When one H2 molecule in amorphous Si<sub>28</sub>B<sub>24</sub>N<sub>54</sub>C<sub>8</sub>H<sub>10</sub> cell representing SiBCN with 8 at.% H (site: one cell's bottleneck, ring: 5 Si, 2 B, 7 N, center to nearest atom of undisturbed glass: 1.68 Å, shortest contact: H–H 1.81 Å) is calculated with rev-vdW-DF2 on r2SCAN+rVV10 geometries (remark: not checked against measurements; the glass is a bond-switching model; for the intact gas, which may also react with the glass), the barrier to permeation (highest point of the easiest path through the glass, relative to the free gas) is 0.43 eV and the barrier to diffusion (highest point of the easiest path through the glass, relative to the lowest site) is 0.60 eV. We ran BEEF-vdW on rev-vdW-DF2 geometries on an ordered monolayer of the thiol C2H6S (R-SH → RS* + H*, R = ethyl, H* on a surface anion) on TiO<sub>2</sub> (anatase, (101) surface, no adsorbates) (areal density 5.17 nm⁻², 2-molecule supercell) (remark: this kind of calculation missed its lab check; such changes were mostly too negative; protons moved, so the layer isn't quite the equation's product) and found that its change in work function on coating (the step in the vacuum level, with no band bending) is -1.32 eV. We ran r2SCAN+rVV10 on a β-Si<sub>3</sub>N<sub>4</sub>(10-10) slab with 2.3 HF adsorbed per nm² of its initially bare face (1.32 nm² surface cell) (remark: a rebuilt layer, which a real surface needn't reach; from a provisional projection) and found that its mean F-Si ICOHP (added F bonded to 1 Si) is -8.84 eV and its mean F-Si bond order ICOBI (added F bonded to 1 Si) is 0.67. When the reactant complex of the gas-phase reaction Mo(N(CH3)2)4 + SiH3OH → Mo(N(CH3)2)3(OSiH3) + HN(CH3)2 (singlet; second reactant: a molecular model of a lone silanol, in its smallest model; surface modeled: silica) is calculated with r2SCAN-D4//ωB97X-D3(BJ) (remark: not checked against measurements), the enthalpy at 298 K relative to the separated reactants is -17.3 kJ/mol. We ran HSE06 on r2SCAN geometries on an In atom (neighbours O at 2.13, 2.13, 2.15, 2.17 and 2.18 Å; nearest metal Zn at 2.97 Å; 5.35 Å from the defect) at an O vacancy (charge +1; the missing O was bonded to 4 Zn; nearest metals Zn at 1.9 Å, Zn at 1.9 Å, Zn at 2.0 Å, Zn at 2.1 Å and Zn at 3.5 Å) in amorphous indium-zinc oxide (1:5 In:Zn) (remark: a learned potential made the glass; it may ionize in a larger cell; this form is never the stable one in HSE06) and found that its net s spin on the atom (in its PAW sphere) is 0.002 electrons, its net p spin on the atom (in its PAW sphere) is 0.000 electrons and its net d spin on the atom (in its PAW sphere) is 0.000 electrons. We ran PBEsol ΔSCF on r2SCAN+rVV10 geometries on an O atom (in C5O5W; bonded to C; one of 3 alike) of reacted W(CO)6 (split into C5O5W (on Ru) and CO (on Ru)) on bare Ru(0001) (coverage 0.99 per nm²) (remark: its lab check passed, but had no case like this; other products may be lower) and found that its core-level O 1s binding energy (from the Fermi level, calibrated to one measured line) is 532.08 eV. We ran rev-vdW-DF2 on the reaction cyclo[C(CH2CH3)CH2CH2CH2CH]* → cyclo[C(CH2CH3)CH2CH2CHCH]* + H* on Ni/Si-terminated NiSi(010) (axes b < a < c) and found that its C-H distance in the transition state (breaking bond) is 1.93 Å, its magnitude of the transition state's imaginary frequency (rigid slab) is 339 cm-1, its net Bader charge on the adsorbate in the transition state is -1.35 e and its zero-point correction to the forward barrier is -0.20 eV. When monolayer ZrSe2 on a polar monolayer of α-In2Se3-type In2S3 (1×1 on 1×1 cells, the polar layer strained to fit, the polar layer's dipole away from ZrSe2, which lies on its sixfold side) is calculated with optB86b-vdW (remark: not checked against measurements; rough, as the gap is nearly or fully closed), the valence band offset (ZrSe2's edge minus the polar layer's) is 1.209 eV, the valence band edge of ZrSe2 relative to the vacuum below the polar layer is -4.339 eV, the conduction band offset (ZrSe2's edge minus the polar layer's) is 0.287 eV and the conduction band edge of ZrSe2 relative to the vacuum below the polar layer is -3.960 eV. We ran HISS on an O vacancy holding one H in amorphous Ga-Zn oxide (Ga:Zn = 1:1) (mean over sites) (remark: a learned potential made the glass; not checked against measurements) and found that its lowest single-hop barrier (charge +1, from H on metal to a hydroxyl) is 1.73 eV and its lowest single-hop barrier (charge +1, H moves among the metals) is 2.05 eV. We ran r2SCAN+rVV10 on the etch step *GaF3 + HCl(g) → *GaF3-Cl + H (on 1 O) (HCl splitting its H-Cl bond) on fluorinated β-Ga2O3(010), with 2.9 terminal F and 8.7 bridging F per nm² (1.37 nm² surface cell) (remark: not checked against measurements; other bonds change too; the product isn't quite the equation's; the surface is metastable, as it has a lower form) and found that its reaction energy (from the separated reactants to the product) is -0.99 eV. We ran r²SCAN on ZrNiBi (F-43m, #216) and found that its lattice constant a is 6.241 Å. We ran r2SCAN-D4//ωB97X-D3(BJ) on the electron-impact fragmentation of GaF<sub>2</sub>(OH) gas into the cation GaF(OH)⁺ and the atomic anion F⁻ (remark: not checked against measurements) and found that its thermochemical threshold energy at 0 K is 10.45 eV.